Calculated properties

compound & symmetry & system & method & remark & result \\
\hline
Ir7Ge2Si2 & P3m1 & - & LAK & - & DOS within ~0.4 eV of E$_{F}$ 0.484 states/eV per atom \\
Ni$_{2}$TiHfGe$_{4}$ & P4mm & - & r²SCAN & - & bulk elastic modulus 133 GPa \\
Ni$_{4}$W & I4/m & - & HSE12 & - & DOS within ~0.2 eV of E$_{F}$ 0.429 states/eV per atom \\
AlGd$_{3}$ & P4mm & - & HSE & not the ground state & DOS within ~0.4 eV of E$_{F}$ 0.623 states/eV per atom; highest spin moment of any atom 7.158 μ_B \\
Ti2FeCo & P4/mmm & - & rSCAN & doubtful & calculated E$_{gap}$ 0.00 eV \\
BiLi$_{3}$O$_{4}$ & I4/mmm & - & r²SCAN+SOC & - & calculated E$_{gap}$ 1.42 eV \\
AlPb$_{2}$AgLa & I$\bar{4}$m2 & lattice fixed to that of LaAgGa$_{2}$Al & HSE & - & DOS within ~0.2 eV of E$_{F}$ 0.321 states/eV per atom \\
Ni$_{2}$Mo$_{2}$W & I4mm & uniaxial [001] strain of -2.4% & r²SCAN & - & mean transverse strain ε$_{trans}$ 0.678 % \\
ordered In$_{0.5}$Ga$_{0.5}$Sb & R$\bar{3}$m & - & r²SCAN & - & average volume per atom 25.9 A^3/atom \\
NiIr$_{6}$Ru & P4/mmm & - & LDA (VWN) & - & calculated E$_{gap}$ 0.00 eV \\
Mn$_{2}$CoSc$_{3}$ & P4/mmm & - & r²SCAN & doubtful: it includes the strain energy of another functional's geometry & formation energy per atom -0.07 eV atom⁻¹ \\
UNaO$_{4}$ & R$\bar{3}$m & - & r²SCAN & without LO-TO splitting & highest optical phonon frequency at Γ 756 cm^-1 \\